DFT results

[hybrid DFT (HSE06)] inverse spinel In2MgO4 (space group Imma, orthorhombic): calculated Eg (direct) = 2.97 eV, calculated band gap with SOC = 2.97 eV
[hybrid DFT (HSE06)] YAlTe3 (space group Ama2): calculated Eg (direct) = 1.65 eV
[hybrid DFT (HSE06)] In3AgP2Te2 (space group P-4m2, tetragonal): calculated Eg (direct) = 0.71 eV, mass per unit volume = 5.40 g/cm^3, signed distance to the hull of all other phases (positive above) = 29 meV/atom
[hybrid DFT (HSE06)] X1-Gd2SiO5: calculated Eg (direct) = 6.60 eV, calculated band gap with SOC = 6.38 eV; vs experimental value: band gap 5.95 eV (monoclinic, single crystal)
[HSE06+D3] SnSeS (space group P3m1): calculated Eg (direct) = 2.29 eV, mass per unit volume = 5.48 g/cm^3, signed distance to the hull of all other phases (positive above) = 14 meV/atom
[hybrid DFT (HSE06)] ScInTe3 (space group Cmc21): calculated Eg (direct) = 1.27 eV, calculated band gap with SOC = 0.86 eV
[hybrid DFT (HSE06)] NdCd4O(BO3)3 (space group Cm) (remark: 4f levels left out): calculated Eg (direct) = 3.85 eV
[hybrid DFT (HSE06)] Cu2InBSe4 (space group I-4): calculated Eg (direct) = 1.72 eV
[hybrid DFT (HSE06)] PN2H (space group P212121, orthorhombic): calculated Eg (direct) = 6.39 eV, mass per unit volume = 2.55 g/cm^3, signed distance to the hull of all other phases (positive above) = -42 meV/atom
[hybrid DFT (HSE06)] Y2ZrO5 (space group P21/c): calculated Eg (direct) = 5.53 eV
[DFT (r2SCAN)] ZnIn2SnP4 (space group I-4): calculated Eg (direct) = 1.07 eV
[hybrid DFT (HSE06)] wurtsalt ZrZnN2 (space group P3m1, trigonal): calculated Eg (direct) = 3.93 eV